DFT results

crystal  space group  case  method  result
In$_2$TeP  Imma  at 8 GPa  r²SCAN+D3(BJ)  largest P–ligand distance in the first coordination shell 2.652 Å; relative change in volume ΔV/V$_0$ -15.16 %
SD-Li$_2$PNO$_2$  -  -  DFT-PBEsol  largest P–ligand distance in the first coordination shell 1.637 Å